Computed values

Task: estimate the DFT (PBEsol) result for Al-doped rutile TiO2 with 2 Al replacing Ti and 1 O vacancy per 8 formula units (lowest-energy configuration found, (101) film under +2% biaxial strain, space group P1, ideal rutile axes, single domain, 0 K, constant strain) (remark: the same calculation in r2SCAN+rVV10 missed its lab check; the cell is polar, so this may be a frozen ferroelectric's response; r2SCAN+rVV10 missed a lab check of how strain shifts anatase's soft mode; undoped rutile TiO2 comes out much too soft).
Answer: polarization induced by 1 MV/cm (normal to the film, in the softer sense) 6.54 μC/cm² and energy density stored at 1 MV/cm (normal to the film, in the softer sense) 3.27 J/cm³